Computed values

crystal & case & theory & remark & (E$_{slab}$ − N·E$_{bulk}$)/(2A), with E$_{bulk}$ at the same strain as the slab [J/m^2] & formation energy from unstrained monoclinic (P21/c) bulk [meV per cation] & vacuum level step across the film (positive-polarization side minus negative-polarization side) [eV] \\
\hline
a free-standing (101) film of 8 cation layers cut from polar orthorhombic (Pca21) ZrO2 & polar axis c, at -1.5% biaxial strain, bare, faces named by its polarization as cut & PBEsol on r2SCAN+rVV10 geometries & not checked against measurements; the film left that phase as it relaxed, and what it became depends on the search & 1.698 & 540.6 & 0.01 \\
a free-standing (101) film of 8 cation layers cut from polar orthorhombic (Pca21) Hf0.5Zr0.5O2 & polar axis c, Hf and Zr in alternate planes, at -1.5% biaxial strain, bare, faces named by its polarization as cut & PBEsol on r2SCAN+rVV10 geometries & not checked against measurements; the film left that phase as it relaxed, and what it became depends on the search & 1.826 & 579.2 & 0.18 \\